Calculations on a complex of S on the O site and Sr on the Hf site (S_O–Sr_Hf) in baddeleyite-type HfO2 (q = +2, 3-coordinate O site, point group C1) with RPBE at r²SCAN's lattice yield a mean distance from S to 2 O neighbours (for the defect's S) of 1.680 Å.